- O interstitial impurity inside a free-standing trigonal-prismatic (2H) WSe2 monolayer: HSE06 (remark: not checked against measurements) formation energy when neutral (from O2 gas) 0.15 eV
- iodine atom replacing sulfur in a free-standing 2H-WS2 monolayer: rev-vdW-DF2 (remark: not checked against measurements) formation energy when neutral (from solid I and α-S) 2.82 eV
- vanadium on Mo's site beside an adatom of H in free-standing monolayer 2H-MoTe2: rev-vdW-DF2 (remark: the same atoms are lower as another defect; not checked against measurements) formation energy when neutral (from bcc V, H2 gas and bcc Mo) 0.63 eV
- gold atom replacing selenium in a free-standing 2H-MoSe2 monolayer: HSE06 (remark: not checked against measurements) formation energy when neutral (from fcc Au and solid Se) 3.10 eV
- Re_Mo with an adjacent S vacancy in freestanding single-layer 2H-MoS2: HSE06 (remark: a hybrid suits the metal reservoir poorly; not checked against measurements) formation energy when neutral (from hcp Re, bcc Mo and α-S) 3.85 eV
- Y on N's site in free-standing monolayer h-BN: r2SCAN+rVV10 (remark: the same atoms are lower as another defect; not checked against measurements) formation energy when neutral (from hcp Y and N2 gas) 9.81 eV